First-principles data

With r²SCAN+rVV10, we obtain for the reaction O-H* + La(iPrCp)3 → O-La(iPrCp)2* + iPrCpH (first ligand exchange) on α-cristobalite SiO2(101) surface with 4.9 single silanol groups/nm² (computational cell spanning 1.63 nm^2) (remark: crowded by its periodic images) a H-C distance at the transition state (a bond that the reaction forms) of 1.37 Å, a La-O distance at the transition state (a bond that the reaction forms) of 2.46 Å, a O-H distance at the transition state (a bond that the reaction breaks) of 1.28 Å, a La-C distance at the transition state (a bond that the reaction breaks, shortest of 5) of 2.88 Å, a La-C distance at the transition state (a bond that the reaction breaks, longest of 5) of 3.10 Å and a lower bound on the transition state's imaginary frequency of 1146 cm-1.